AuCo$_2$Se$_4$ in #141, Cl-on-Se substitution (Cl$_{\mathrm{Se}}$), 1/16 substitution; SG4 (remark: doubtful: it includes the strain energy of another functional's geometry); substitutional energy 0.33 eV
L12 TiAl3 in Pm-3m, Bi substituting for Ti, 1 in 8; PET-OMat-S (machine-learned potential); substitutional energy 4.15 eV
Ni$_8$Y$_3$Ca in #8, Zn-on-Ni substitution (Zn$_{\mathrm{Ni}}$) (site 3 of 4), 1/24 substitution; SevenNet-0 (machine-learned potential); substitutional energy 0.15 eV
Ru$_2$MgGe$_2$ in #127, Fe-on-Ru substitution (Fe$_{\mathrm{Ru}}$), 1/12 substitution; SevenNet-0 (machine-learned potential); substitutional energy 0.53 eV
AuPdTi$_6$ in #200, In-on-Pd substitution (In$_{\mathrm{Pd}}$), 1/4 substitution; MACE-MPA-0 (machine-learned potential); substitutional energy 0.97 eV
ordered CdIn$_{1.5}$Al$_{0.5}$O$_4$ in #166, Ge-on-In substitution (Ge$_{\mathrm{In}}$), 1/6 substitution; vdW-DF2 (remark: doubtful: it includes the strain energy of another functional's geometry); substitutional energy 0.74 eV
W$_4$VTiN$_6$ in #6, C-on-N substitution (C$_{\mathrm{N}}$) (site 4 of 6), 1/12 substitution; r2SCAN+rVV10; substitutional energy 0.45 eV
SrAu2Cu in R-3m, Ni substituting for Cu, 1 in 8; r2SCAN+rVV10; substitutional energy 0.43 eV